DFT results

With PBE, we obtain for orthorhombic Zn2CdMgS3Te (space group Pmm2) (2/2 SL) a density of 4.152 g/cm³, a mean distance to the nearest neighbour of 2.463 Å, a lattice constant a of 4.091 Å, a lattice constant b of 4.136 Å, a lattice constant c of 23.23 Å and a mean distance from Cd to its 4 nearest neighbours of 2.625 Å.
With PET-OMat-S (machine-learned potential), we obtain for tetragonal Zn2SeTe (space group P-4m2) a volume of 27 Å³ per atom.
Calculations on a two-dimensional (2D) nanosheet of germanium carbide with HSE06 yield an ionization potential of 5.3 eV.
With GW (G₀W₀@PBE), we obtain for rock-salt MgSe (space group Fm-3m) a calculated band gap of 2.9 eV. As measured, MgSe (zincblende, F-43m) has a band gap of 4.0 eV.